Relaxed structures from a DFT study of the reaction SiH2Cl* → SiH2* + Cl* (decomposition of an adsorbed fragment; the group's Cl moves to a surface Si atom that is three or more bonds from its site, and its Si atom bonds to a surface Si atom that is two bonds from its site) at the two atoms of one dimer (Si-SiH2Cl and Si-Cl) on otherwise clean Si0.5Ge0.5(001)-2×1, strained to the lattice of Si (−2.0%)

They can include metastable forms and reference structures, such as a clean host or a free molecule. Learned potentials proposed many of the starting structures, and made any amorphous part.

A slab (Cl2Ge55H34Si58), relaxed in r2SCAN+rVV10 with the first 64 atoms held:
149
Lattice="15.3748 0 0 0 15.3748 0 0 0 25" pbc="T T F"
H 1.922 0.803 6.033
H 5.766 0.766 6
H 9.609 0.803 6.033
H 13.453 0.766 6
H 1.922 3.04 6.033
H 9.609 3.04 6.033
H 5.766 3.078 6
H 13.453 3.078 6
H 1.922 4.647 6.033
H 5.766 4.647 6.033
H 9.609 4.61 6
H 13.453 4.61 6
H 1.922 6.884 6.033
H 5.766 6.884 6.033
H 9.609 6.921 6
H 13.453 6.921 6
H 1.922 8.453 6
H 5.766 8.453 6
H 9.609 8.453 6
H 13.453 8.491 6.033
H 13.453 10.728 6.033
H 1.922 10.765 6
H 5.766 10.765 6
H 9.609 10.765 6
H 1.922 12.335 6.033
H 5.766 12.335 6.033
H 9.609 12.297 6
H 13.453 12.335 6.033
H 1.922 14.571 6.033
H 5.766 14.571 6.033
H 9.609 14.609 6
H 13.453 14.571 6.033
Si 1.922 1.922 7.018
Ge 5.766 1.922 7.018
Si 9.609 1.922 7.018
Ge 13.453 1.922 7.018
Si 1.922 5.766 7.018
Si 5.766 5.766 7.018
Ge 9.609 5.766 7.018
Ge 13.453 5.766 7.018
Ge 1.922 9.609 7.018
Ge 5.766 9.609 7.018
Ge 9.609 9.609 7.018
Si 13.453 9.609 7.018
Si 1.922 13.453 7.018
Si 5.766 13.453 7.018
Ge 9.609 13.453 7.018
Si 13.453 13.453 7.018
Si 0 1.922 8.424
Ge 3.844 1.922 8.424
Si 7.687 1.922 8.424
Ge 11.531 1.922 8.424
Ge 0 5.766 8.424
Si 3.844 5.766 8.424
Ge 7.687 5.766 8.424
Ge 11.531 5.766 8.424
Ge 0 9.609 8.424
Si 3.844 9.609 8.424
Si 7.687 9.609 8.424
Si 11.531 9.609 8.424
Ge 0 13.453 8.424
Ge 3.844 13.453 8.424
Si 7.687 13.453 8.424
Si 11.531 13.453 8.424
Si 7.684 0.002 9.785
Si 15.331 0.029 9.813
Ge 7.653 3.816 9.843
Si 11.588 3.841 9.824
Ge 15.306 3.813 9.836
Si 3.861 3.868 9.793
Ge 3.86 7.691 9.806
Ge 7.687 7.716 9.836
Ge 11.574 7.719 9.849
Si 15.373 7.688 9.826
Ge 3.85 11.503 9.843
Si 7.68 11.528 9.783
Si 11.54 11.529 9.774
Si 15.349 11.531 9.814
Ge 3.862 0.001 9.865
Ge 11.559 15.342 9.874
Si 1.878 0.035 11.122
Ge 1.933 3.82 11.149
Si 1.914 7.723 11.128
Si 1.875 11.513 11.136
Si 9.608 11.522 11.091
Ge 9.654 3.798 11.162
Si 9.623 7.727 11.164
Si 9.563 15.352 11.165
Ge 5.818 0 11.312
Ge 5.711 3.839 11.323
Si 13.423 3.819 11.303
Ge 5.767 7.705 11.323
Ge 13.515 7.703 11.34
Ge 5.804 11.534 11.31
Ge 13.443 11.534 11.261
Si 13.491 15.371 11.316
Si 1.927 1.889 12.512
Si 9.594 1.872 12.537
Ge 1.922 5.806 12.523
Ge 9.687 5.79 12.504
Si 1.903 9.617 12.478
Si 9.641 9.638 12.471
Si 9.585 13.41 12.464
Ge 1.901 13.473 12.479
Si 13.435 1.914 12.695
Si 13.486 9.641 12.747
Si 13.488 13.459 12.709
Ge 5.717 1.918 12.825
Ge 13.501 5.72 12.789
Ge 5.751 5.777 12.8
Ge 5.746 9.62 12.823
Ge 5.78 13.453 12.822
Ge 0.047 2.047 14.03
Si 7.833 9.621 14.017
Si 0.098 9.709 14.012
Ge 11.46 9.691 14.026
Si 0.051 13.28 14.042
Ge 11.463 13.31 13.989
Si 3.677 1.771 14.076
Ge 7.785 1.783 14.139
Ge 11.47 2.069 14.073
Si 0.116 5.639 14.126
Ge 11.475 5.681 14.148
Ge 7.814 5.837 14.079
Si 3.672 9.502 14.053
Si 7.834 13.547 14.077
Si 3.724 13.618 14.08
Ge 3.752 5.942 14.185
Si 0.953 7.694 14.809
Ge 2.817 11.567 14.844
Si 8.774 11.578 14.839
Ge 2.822 3.832 14.915
Ge 0.907 15.321 14.901
Ge 10.559 15.361 14.871
Ge 8.772 3.826 15.022
Si 10.91 7.718 15.238
Si 8.515 7.769 15.285
Si 0.52 11.494 15.528
Si 0.526 3.839 15.611
Si 3.154 7.795 15.617
Si 8.276 15.299 15.616
Ge 3.286 -0.001 15.725
Si 11.086 3.844 15.685
Ge 11.049 11.523 15.7
Cl 11.636 7.803 17.188
Si 7.636 7.571 17.436
H 6.167 7.78 17.441
Cl 7.99 5.617 18.036
H 8.279 8.467 18.425

A slab (Cl2Ge55H34Si58), relaxed in r2SCAN+rVV10 with the first 64 atoms held:
149
Lattice="15.3748 0 0 0 15.3748 0 0 0 25" pbc="T T F"
H 1.922 0.803 6.033
H 5.766 0.766 6
H 9.609 0.803 6.033
H 13.453 0.766 6
H 1.922 3.04 6.033
H 9.609 3.04 6.033
H 5.766 3.078 6
H 13.453 3.078 6
H 1.922 4.647 6.033
H 5.766 4.647 6.033
H 9.609 4.61 6
H 13.453 4.61 6
H 1.922 6.884 6.033
H 5.766 6.884 6.033
H 9.609 6.921 6
H 13.453 6.921 6
H 1.922 8.453 6
H 5.766 8.453 6
H 9.609 8.453 6
H 13.453 8.491 6.033
H 13.453 10.728 6.033
H 1.922 10.765 6
H 5.766 10.765 6
H 9.609 10.765 6
H 1.922 12.335 6.033
H 5.766 12.335 6.033
H 9.609 12.297 6
H 13.453 12.335 6.033
H 1.922 14.571 6.033
H 5.766 14.571 6.033
H 9.609 14.609 6
H 13.453 14.571 6.033
Si 1.922 1.922 7.018
Ge 5.766 1.922 7.018
Si 9.609 1.922 7.018
Ge 13.453 1.922 7.018
Si 1.922 5.766 7.018
Si 5.766 5.766 7.018
Ge 9.609 5.766 7.018
Ge 13.453 5.766 7.018
Ge 1.922 9.609 7.018
Ge 5.766 9.609 7.018
Ge 9.609 9.609 7.018
Si 13.453 9.609 7.018
Si 1.922 13.453 7.018
Si 5.766 13.453 7.018
Ge 9.609 13.453 7.018
Si 13.453 13.453 7.018
Si 0 1.922 8.424
Ge 3.844 1.922 8.424
Si 7.687 1.922 8.424
Ge 11.531 1.922 8.424
Ge 0 5.766 8.424
Si 3.844 5.766 8.424
Ge 7.687 5.766 8.424
Ge 11.531 5.766 8.424
Ge 0 9.609 8.424
Si 3.844 9.609 8.424
Si 7.687 9.609 8.424
Si 11.531 9.609 8.424
Ge 0 13.453 8.424
Ge 3.844 13.453 8.424
Si 7.687 13.453 8.424
Si 11.531 13.453 8.424
Si 7.675 0.002 9.783
Si 15.322 0.027 9.811
Ge 7.658 3.817 9.836
Si 11.584 3.843 9.834
Ge 15.326 3.815 9.846
Si 3.888 3.868 9.786
Ge 3.842 7.686 9.825
Ge 11.554 7.719 9.84
Si 15.358 7.688 9.82
Ge 3.864 11.503 9.828
Si 7.699 11.527 9.771
Si 11.557 11.533 9.781
Si 15.354 11.535 9.82
Ge 3.833 -0.001 9.874
Ge 7.672 7.711 9.852
Ge 11.559 15.343 9.858
Si 1.849 0.026 11.15
Ge 1.975 3.815 11.145
Si 1.879 7.715 11.142
Si 1.898 11.51 11.118
Si 9.621 11.528 11.09
Si 9.567 15.356 11.142
Ge 9.641 3.797 11.177
Si 9.618 7.717 11.176
Ge 5.8 0.001 11.308
Si 13.478 0.001 11.302
Ge 5.732 3.849 11.32
Si 13.43 3.821 11.304
Ge 13.49 7.727 11.312
Ge 5.825 11.514 11.272
Ge 13.457 11.557 11.289
Ge 5.749 7.683 11.356
Si 9.643 13.43 12.447
Si 1.926 1.896 12.523
Si 9.605 1.854 12.536
Ge 1.922 5.789 12.539
Ge 9.594 5.783 12.54
Si 1.906 9.627 12.466
Si 9.652 9.642 12.468
Ge 1.899 13.443 12.496
Si 13.44 1.919 12.683
Si 13.486 9.644 12.749
Si 13.464 13.491 12.735
Ge 5.726 1.915 12.81
Ge 13.512 5.746 12.752
Ge 5.779 5.755 12.847
Ge 5.749 9.629 12.812
Ge 5.758 13.43 12.775
Ge 0.041 1.87 14.035
Si 0.104 9.552 14.001
Si 7.839 9.618 14.003
Si 3.673 9.7 14.035
Ge 11.462 9.699 14.039
Si 7.814 13.436 14.016
Ge 11.43 13.479 14.033
Ge 11.476 1.817 14.06
Si 3.692 1.996 14.08
Ge 7.781 2.01 14.145
Ge 11.503 5.808 14.122
Si 0.097 5.922 14.125
Si 3.736 13.271 14.082
Si 0.035 13.577 14.073
Ge 3.765 5.631 14.223
Ge 7.819 5.699 14.197
Si 0.95 3.896 14.846
Si 2.8 7.691 14.819
Si 8.864 11.541 14.832
Si 0.945 11.575 14.781
Si 8.793 15.372 14.839
Si 10.532 3.814 14.882
Ge 2.858 15.311 14.884
Si 8.432 7.747 15.288
Si 10.822 7.767 15.276
Si 0.573 7.776 15.526
Ge 0.477 0.003 15.689
Ge 3.22 11.481 15.667
Ge 11.117 11.583 15.667
Ge 11.055 15.324 15.69
Ge 3.207 3.74 15.754
Ge 8.289 3.824 15.808
Cl 11.556 7.813 17.218
H 6.108 8.349 17.343
Si 7.574 8.116 17.423
H 8.215 9.303 18.042
Cl 7.892 6.487 18.641

A slab (Cl2Ge55H34Si58), relaxed in r2SCAN+rVV10 with the first 64 atoms held:
149
Lattice="15.3748 0 0 0 15.3748 0 0 0 25" pbc="T T F"
H 1.922 0.803 6.033
H 5.766 0.766 6
H 9.609 0.803 6.033
H 13.453 0.766 6
H 1.922 3.04 6.033
H 9.609 3.04 6.033
H 5.766 3.078 6
H 13.453 3.078 6
H 1.922 4.647 6.033
H 5.766 4.647 6.033
H 9.609 4.61 6
H 13.453 4.61 6
H 1.922 6.884 6.033
H 5.766 6.884 6.033
H 9.609 6.921 6
H 13.453 6.921 6
H 1.922 8.453 6
H 5.766 8.453 6
H 9.609 8.453 6
H 13.453 8.491 6.033
H 13.453 10.728 6.033
H 1.922 10.765 6
H 5.766 10.765 6
H 9.609 10.765 6
H 1.922 12.335 6.033
H 5.766 12.335 6.033
H 9.609 12.297 6
H 13.453 12.335 6.033
H 1.922 14.571 6.033
H 5.766 14.571 6.033
H 9.609 14.609 6
H 13.453 14.571 6.033
Si 1.922 1.922 7.018
Ge 5.766 1.922 7.018
Si 9.609 1.922 7.018
Ge 13.453 1.922 7.018
Si 1.922 5.766 7.018
Si 5.766 5.766 7.018
Ge 9.609 5.766 7.018
Ge 13.453 5.766 7.018
Ge 1.922 9.609 7.018
Ge 5.766 9.609 7.018
Ge 9.609 9.609 7.018
Si 13.453 9.609 7.018
Si 1.922 13.453 7.018
Si 5.766 13.453 7.018
Ge 9.609 13.453 7.018
Si 13.453 13.453 7.018
Si 0 1.922 8.424
Ge 3.844 1.922 8.424
Si 7.687 1.922 8.424
Ge 11.531 1.922 8.424
Ge 0 5.766 8.424
Si 3.844 5.766 8.424
Ge 7.687 5.766 8.424
Ge 11.531 5.766 8.424
Ge 0 9.609 8.424
Si 3.844 9.609 8.424
Si 7.687 9.609 8.424
Si 11.531 9.609 8.424
Ge 0 13.453 8.424
Ge 3.844 13.453 8.424
Si 7.687 13.453 8.424
Si 11.531 13.453 8.424
Si 7.678 0 9.786
Si 15.33 0.028 9.809
Ge 7.654 3.818 9.835
Si 11.58 3.844 9.834
Ge 15.322 3.816 9.848
Si 3.882 3.869 9.784
Ge 3.849 7.687 9.827
Ge 11.554 7.717 9.835
Si 15.364 7.686 9.816
Ge 3.868 11.502 9.83
Si 7.691 11.529 9.777
Si 11.546 11.533 9.781
Si 15.358 11.535 9.822
Ge 7.669 7.71 9.851
Ge 11.566 15.345 9.854
Ge 3.844 15.372 9.877
Si 1.857 0.028 11.147
Ge 1.971 3.816 11.146
Si 1.883 7.716 11.14
Si 1.901 11.512 11.122
Si 9.615 11.531 11.098
Si 9.579 15.358 11.138
Ge 9.637 3.802 11.175
Si 9.621 7.712 11.167
Si 13.485 0.01 11.294
Ge 5.724 3.849 11.315
Si 13.423 3.822 11.306
Ge 13.493 7.715 11.301
Ge 5.818 11.512 11.29
Ge 13.448 11.558 11.279
Ge 5.807 15.362 11.319
Ge 5.752 7.691 11.366
Si 1.921 1.895 12.523
Si 9.597 1.856 12.525
Ge 1.916 5.792 12.538
Ge 9.581 5.786 12.544
Si 1.904 9.626 12.468
Si 9.569 9.632 12.455
Ge 1.902 13.448 12.497
Si 9.58 13.44 12.457
Si 13.436 1.921 12.687
Si 13.507 9.639 12.723
Si 13.487 13.493 12.717
Ge 5.715 1.916 12.799
Ge 13.504 5.747 12.761
Ge 5.773 5.753 12.844
Ge 5.769 9.626 12.839
Ge 5.782 13.426 12.805
Ge 11.462 1.827 14.05
Ge 0.038 1.869 14.036
Si 0.104 9.546 14.006
Ge 11.464 9.572 13.966
Si 3.675 9.697 14.031
Si 7.851 9.704 14.047
Ge 11.453 13.633 14.003
Si 3.687 1.993 14.078
Ge 7.771 2.004 14.124
Ge 11.488 5.806 14.132
Si 0.094 5.92 14.127
Si 3.742 13.265 14.082
Si 7.831 13.319 14.055
Si 0.042 13.579 14.075
Ge 3.759 5.629 14.222
Ge 7.806 5.701 14.203
Si 0.946 3.893 14.849
Si 2.797 7.691 14.817
Si 0.94 11.571 14.781
Si 8.692 15.332 14.829
Si 10.509 3.814 14.883
Ge 10.501 11.591 14.87
Ge 2.86 15.304 14.882
Si 10.743 7.738 15.297
Si 8.355 7.772 15.289
Si 0.568 7.77 15.532
Si 8.218 11.519 15.555
Ge 0.477 0.005 15.692
Ge 10.973 0.01 15.712
Ge 3.212 11.476 15.663
Ge 3.203 3.738 15.752
Ge 8.267 3.809 15.804
Cl 11.525 7.854 17.216
H 6.115 8.354 17.444
Si 7.568 8.047 17.472
H 8.283 9.126 18.192
Cl 7.82 6.301 18.546

A slab (Cl2Ge55H34Si58), relaxed in r2SCAN+rVV10 with the first 64 atoms held:
149
Lattice="15.3748 0 0 0 15.3748 0 0 0 25" pbc="T T F"
H 1.922 0.803 6.033
H 5.766 0.766 6
H 9.609 0.803 6.033
H 13.453 0.766 6
H 1.922 3.04 6.033
H 9.609 3.04 6.033
H 5.766 3.078 6
H 13.453 3.078 6
H 1.922 4.647 6.033
H 5.766 4.647 6.033
H 9.609 4.61 6
H 13.453 4.61 6
H 1.922 6.884 6.033
H 5.766 6.884 6.033
H 9.609 6.921 6
H 13.453 6.921 6
H 1.922 8.453 6
H 5.766 8.453 6
H 9.609 8.453 6
H 13.453 8.491 6.033
H 13.453 10.728 6.033
H 1.922 10.765 6
H 5.766 10.765 6
H 9.609 10.765 6
H 1.922 12.335 6.033
H 5.766 12.335 6.033
H 9.609 12.297 6
H 13.453 12.335 6.033
H 1.922 14.571 6.033
H 5.766 14.571 6.033
H 9.609 14.609 6
H 13.453 14.571 6.033
Si 1.922 1.922 7.018
Ge 5.766 1.922 7.018
Si 9.609 1.922 7.018
Ge 13.453 1.922 7.018
Si 1.922 5.766 7.018
Si 5.766 5.766 7.018
Ge 9.609 5.766 7.018
Ge 13.453 5.766 7.018
Ge 1.922 9.609 7.018
Ge 5.766 9.609 7.018
Ge 9.609 9.609 7.018
Si 13.453 9.609 7.018
Si 1.922 13.453 7.018
Si 5.766 13.453 7.018
Ge 9.609 13.453 7.018
Si 13.453 13.453 7.018
Si 0 1.922 8.424
Ge 3.844 1.922 8.424
Si 7.687 1.922 8.424
Ge 11.531 1.922 8.424
Ge 0 5.766 8.424
Si 3.844 5.766 8.424
Ge 7.687 5.766 8.424
Ge 11.531 5.766 8.424
Ge 0 9.609 8.424
Si 3.844 9.609 8.424
Si 7.687 9.609 8.424
Si 11.531 9.609 8.424
Ge 0 13.453 8.424
Ge 3.844 13.453 8.424
Si 7.687 13.453 8.424
Si 11.531 13.453 8.424
Si 7.678 0.001 9.787
Si 15.331 0.028 9.809
Ge 7.653 3.817 9.834
Si 11.583 3.843 9.831
Ge 15.322 3.815 9.846
Si 3.881 3.868 9.782
Ge 3.849 7.687 9.826
Ge 11.555 7.718 9.835
Si 15.364 7.687 9.815
Ge 3.868 11.502 9.831
Si 7.69 11.529 9.779
Si 11.544 11.533 9.783
Si 15.358 11.535 9.822
Ge 7.669 7.71 9.851
Ge 11.565 15.345 9.856
Ge 3.845 15.372 9.877
Si 1.857 0.025 11.148
Ge 1.969 3.813 11.144
Si 1.882 7.715 11.14
Si 1.9 11.509 11.122
Si 9.613 11.529 11.102
Si 9.577 15.36 11.142
Ge 9.64 3.799 11.168
Si 9.622 7.717 11.166
Si 13.485 0.01 11.295
Ge 5.722 3.849 11.313
Si 13.425 3.823 11.306
Ge 13.494 7.716 11.3
Ge 5.817 11.511 11.292
Ge 13.448 11.558 11.28
Ge 5.808 15.362 11.322
Ge 5.752 7.695 11.365
Si 1.921 1.893 12.522
Si 9.592 1.861 12.528
Ge 1.919 5.787 12.533
Ge 9.591 5.784 12.529
Si 1.905 9.624 12.468
Si 9.565 9.631 12.466
Ge 1.902 13.445 12.498
Si 9.58 13.44 12.459
Si 13.437 1.922 12.687
Si 13.509 9.639 12.725
Si 13.488 13.493 12.718
Ge 5.714 1.918 12.801
Ge 13.512 5.748 12.759
Ge 5.768 5.754 12.836
Ge 5.767 9.626 12.843
Ge 5.782 13.425 12.808
Ge 11.461 1.829 14.049
Ge 0.04 1.871 14.035
Si 0.107 9.546 14.007
Ge 11.466 9.574 13.971
Si 3.673 9.697 14.032
Ge 11.455 13.634 14.003
Si 3.686 1.995 14.079
Ge 7.766 2.005 14.133
Ge 11.493 5.807 14.124
Si 0.101 5.925 14.126
Si 7.844 9.707 14.06
Si 3.741 13.264 14.085
Si 7.831 13.318 14.058
Si 0.043 13.58 14.077
Ge 3.757 5.635 14.214
Ge 7.81 5.699 14.174
Si 0.952 3.897 14.844
Si 2.8 7.694 14.824
Si 0.944 11.571 14.783
Si 8.69 15.331 14.834
Si 10.512 3.818 14.879
Ge 10.5 11.593 14.87
Ge 2.861 15.305 14.883
Si 10.743 7.735 15.292
Si 8.359 7.759 15.271
Si 0.569 7.772 15.54
Si 8.22 11.522 15.564
Ge 0.479 0.007 15.692
Ge 10.972 0.011 15.711
Ge 3.208 3.745 15.749
Ge 3.215 11.474 15.666
Ge 8.269 3.827 15.793
Cl 11.493 7.836 17.23
Cl 5.455 7.858 17.277
Si 7.529 7.822 17.448
H 7.881 6.608 18.219
H 7.922 9.032 18.205

A slab (Cl2Ge55H34Si58), relaxed in r2SCAN+rVV10 with the first 64 atoms held:
149
Lattice="15.3748 0 0 0 15.3748 0 0 0 25" pbc="T T F"
H 1.922 0.803 6.033
H 5.766 0.766 6
H 9.609 0.803 6.033
H 13.453 0.766 6
H 1.922 3.04 6.033
H 9.609 3.04 6.033
H 5.766 3.078 6
H 13.453 3.078 6
H 1.922 4.647 6.033
H 5.766 4.647 6.033
H 9.609 4.61 6
H 13.453 4.61 6
H 1.922 6.884 6.033
H 5.766 6.884 6.033
H 9.609 6.922 6
H 13.453 6.922 6
H 1.922 8.453 6
H 5.766 8.453 6
H 9.609 8.453 6
H 13.453 8.491 6.033
H 13.453 10.728 6.033
H 1.922 10.765 6
H 5.766 10.765 6
H 9.609 10.765 6
H 1.922 12.335 6.033
H 5.766 12.335 6.033
H 9.609 12.297 6
H 13.453 12.335 6.033
H 1.922 14.571 6.033
H 5.766 14.571 6.033
H 9.609 14.609 6
H 13.453 14.571 6.033
Si 1.922 1.922 7.018
Ge 5.766 1.922 7.018
Si 9.609 1.922 7.018
Ge 13.453 1.922 7.018
Si 1.922 5.766 7.018
Si 5.766 5.766 7.018
Ge 9.609 5.766 7.018
Ge 13.453 5.766 7.018
Ge 1.922 9.609 7.018
Ge 5.766 9.609 7.018
Ge 9.609 9.609 7.018
Si 13.453 9.609 7.018
Si 1.922 13.453 7.018
Si 5.766 13.453 7.018
Ge 9.609 13.453 7.018
Si 13.453 13.453 7.018
Si 0 1.922 8.424
Ge 3.844 1.922 8.424
Si 7.687 1.922 8.424
Ge 11.531 1.922 8.424
Ge 0 5.766 8.424
Si 3.844 5.766 8.424
Ge 7.687 5.766 8.424
Ge 11.531 5.766 8.424
Ge 0 9.609 8.424
Si 3.844 9.609 8.424
Si 7.687 9.609 8.424
Si 11.531 9.609 8.424
Ge 0 13.453 8.424
Ge 3.844 13.453 8.424
Si 7.687 13.453 8.424
Si 11.531 13.453 8.424
Si 7.678 0.001 9.786
Si 15.33 0.028 9.81
Ge 7.653 3.817 9.834
Si 11.583 3.843 9.831
Ge 15.322 3.815 9.848
Si 3.881 3.869 9.782
Ge 3.85 7.688 9.827
Ge 11.555 7.718 9.835
Si 15.364 7.687 9.818
Ge 3.87 11.502 9.831
Si 7.692 11.528 9.78
Si 11.543 11.532 9.785
Si 15.356 11.535 9.823
Ge 7.669 7.711 9.852
Ge 11.566 15.346 9.855
Ge 3.844 15.373 9.877
Si 1.856 0.027 11.148
Ge 1.971 3.814 11.145
Si 1.883 7.716 11.14
Si 1.901 11.512 11.121
Si 9.614 11.527 11.108
Si 9.578 15.362 11.137
Ge 9.639 3.799 11.168
Si 9.623 7.719 11.167
Si 13.485 0.009 11.296
Ge 5.723 3.847 11.312
Si 13.424 3.822 11.306
Ge 13.492 7.717 11.303
Ge 5.819 11.511 11.292
Ge 13.446 11.557 11.282
Ge 5.807 15.363 11.32
Ge 5.752 7.696 11.366
Si 1.921 1.894 12.523
Si 9.595 1.86 12.526
Ge 1.917 5.79 12.535
Ge 9.592 5.785 12.526
Si 1.905 9.627 12.466
Si 9.566 9.629 12.475
Ge 1.901 13.447 12.499
Si 9.583 13.445 12.455
Si 13.436 1.921 12.687
Si 13.502 9.638 12.731
Si 13.485 13.492 12.719
Ge 5.715 1.917 12.801
Ge 13.507 5.748 12.76
Ge 5.77 5.752 12.834
Ge 5.772 9.627 12.845
Ge 5.782 13.427 12.805
Ge 0.038 1.869 14.037
Si 0.106 9.549 14.002
Ge 11.463 9.569 13.989
Si 3.675 9.699 14.031
Ge 11.451 13.63 14.003
Ge 11.462 1.824 14.05
Si 3.687 1.994 14.078
Ge 7.769 2.004 14.13
Ge 11.487 5.809 14.124
Si 0.098 5.919 14.125
Si 7.846 9.706 14.071
Si 3.742 13.266 14.082
Si 7.833 13.322 14.051
Si 0.041 13.58 14.077
Ge 3.761 5.631 14.218
Ge 7.813 5.705 14.17
Si 0.949 3.893 14.849
Si 2.8 7.693 14.817
Si 0.942 11.573 14.783
Si 8.693 15.331 14.832
Si 10.514 3.815 14.877
Ge 10.491 11.592 14.877
Ge 2.86 15.305 14.884
Si 10.739 7.726 15.313
Si 8.35 7.76 15.293
Si 0.572 7.772 15.526
Si 8.211 11.532 15.563
Ge 0.477 0.006 15.693
Ge 10.974 0.008 15.714
Ge 3.206 3.74 15.749
Ge 3.213 11.477 15.664
Ge 8.27 3.826 15.787
Cl 11.516 7.792 17.234
H 5.969 7.877 17.342
Si 7.442 7.699 17.446
H 7.722 6.396 18.094
Cl 8.171 9.188 18.668

A slab (Cl2Ge55H34Si58), relaxed in r2SCAN+rVV10 with the first 64 atoms held:
149
Lattice="15.3748 0 0 0 15.3748 0 0 0 25" pbc="T T F"
H 1.922 0.803 6.033
H 5.766 0.766 6
H 9.609 0.803 6.033
H 13.453 0.766 6
H 1.922 3.04 6.033
H 9.609 3.04 6.033
H 5.766 3.078 6
H 13.453 3.078 6
H 1.922 4.647 6.033
H 5.766 4.647 6.033
H 9.609 4.61 6
H 13.453 4.61 6
H 1.922 6.884 6.033
H 5.766 6.884 6.033
H 9.609 6.922 6
H 13.453 6.922 6
H 1.922 8.453 6
H 5.766 8.453 6
H 9.609 8.453 6
H 13.453 8.491 6.033
H 13.453 10.728 6.033
H 1.922 10.765 6
H 5.766 10.765 6
H 9.609 10.765 6
H 1.922 12.335 6.033
H 5.766 12.335 6.033
H 9.609 12.297 6
H 13.453 12.335 6.033
H 1.922 14.571 6.033
H 5.766 14.571 6.033
H 9.609 14.609 6
H 13.453 14.571 6.033
Si 1.922 1.922 7.018
Ge 5.766 1.922 7.018
Si 9.609 1.922 7.018
Ge 13.453 1.922 7.018
Si 1.922 5.766 7.018
Si 5.766 5.766 7.018
Ge 9.609 5.766 7.018
Ge 13.453 5.766 7.018
Ge 1.922 9.609 7.018
Ge 5.766 9.609 7.018
Ge 9.609 9.609 7.018
Si 13.453 9.609 7.018
Si 1.922 13.453 7.018
Si 5.766 13.453 7.018
Ge 9.609 13.453 7.018
Si 13.453 13.453 7.018
Si 0 1.922 8.424
Ge 3.844 1.922 8.424
Si 7.687 1.922 8.424
Ge 11.531 1.922 8.424
Ge 0 5.766 8.424
Si 3.844 5.766 8.424
Ge 7.687 5.766 8.424
Ge 11.531 5.766 8.424
Ge 0 9.609 8.424
Si 3.844 9.609 8.424
Si 7.687 9.609 8.424
Si 11.531 9.609 8.424
Ge 0 13.453 8.424
Ge 3.844 13.453 8.424
Si 7.687 13.453 8.424
Si 11.531 13.453 8.424
Si 7.678 0.001 9.787
Si 15.331 0.028 9.809
Ge 7.652 3.818 9.834
Si 11.583 3.843 9.832
Ge 15.323 3.815 9.847
Si 3.881 3.869 9.783
Ge 3.849 7.688 9.827
Ge 11.555 7.718 9.836
Si 15.365 7.687 9.816
Ge 3.868 11.502 9.831
Si 7.69 11.529 9.779
Si 11.544 11.533 9.783
Si 15.358 11.535 9.822
Ge 7.668 7.711 9.851
Ge 11.564 15.346 9.856
Ge 3.845 15.372 9.878
Si 1.857 0.027 11.147
Ge 1.97 3.814 11.146
Si 1.883 7.716 11.141
Si 1.9 11.512 11.122
Si 9.613 11.531 11.102
Si 9.576 15.36 11.142
Ge 9.639 3.799 11.169
Si 9.622 7.717 11.166
Si 13.485 0.01 11.295
Ge 5.722 3.848 11.313
Si 13.425 3.822 11.306
Ge 13.494 7.716 11.301
Ge 5.817 11.51 11.292
Ge 13.448 11.557 11.281
Ge 5.808 15.362 11.323
Ge 5.751 7.695 11.366
Si 1.92 1.893 12.523
Si 9.593 1.86 12.529
Ge 1.918 5.789 12.536
Ge 9.59 5.784 12.53
Si 1.905 9.627 12.468
Si 9.566 9.633 12.464
Ge 1.902 13.448 12.498
Si 9.579 13.441 12.46
Si 13.437 1.921 12.688
Si 13.509 9.638 12.726
Si 13.488 13.492 12.718
Ge 5.714 1.918 12.802
Ge 13.512 5.747 12.759
Ge 5.768 5.753 12.836
Ge 5.767 9.626 12.844
Ge 5.781 13.425 12.808
Ge 11.462 1.827 14.049
Ge 0.039 1.869 14.038
Si 0.107 9.546 14.008
Ge 11.466 9.574 13.97
Si 3.673 9.699 14.031
Ge 11.454 13.633 14.003
Si 3.685 1.996 14.08
Ge 7.767 2.004 14.133
Ge 11.492 5.806 14.123
Si 0.1 5.922 14.127
Si 7.847 9.705 14.058
Si 3.74 13.265 14.084
Si 7.83 13.316 14.06
Si 0.042 13.579 14.076
Ge 3.757 5.635 14.216
Ge 7.81 5.697 14.175
Si 0.95 3.894 14.848
Si 2.804 7.696 14.826
Si 0.944 11.571 14.782
Si 8.691 15.329 14.834
Si 10.516 3.816 14.882
Ge 10.499 11.592 14.871
Ge 2.86 15.306 14.884
Si 10.745 7.733 15.292
Si 8.36 7.757 15.271
Si 0.571 7.771 15.537
Si 8.219 11.518 15.565
Ge 0.477 0.005 15.693
Ge 10.973 0.01 15.711
Ge 3.206 3.745 15.75
Ge 3.214 11.474 15.666
Ge 8.272 3.825 15.794
Cl 11.507 7.831 17.224
Cl 5.466 8.28 17.219
Si 7.502 7.9 17.435
H 7.633 6.631 18.19
H 8.072 9.015 18.225
